Computed values

Formula; Space group; Case; Functional; Calculated band gap [eV]
Sc2ZrGa2; -; (101)-oriented film, film thickness ~12 Å, plane indexed on the ordered lattice, Al replacing the outermost Ga atoms; GGA-PBEsol; 0.00
orthorhombic Fe3NiB4; Imm2; -; r²SCAN; 0.00
orthorhombic C2N2H5Cl; Cmc21; nanosheet, 1 layer thick; HSE06+D3; 6.51
triclinic CaSb2F12; P-1; -; HSE06+D3; 7.39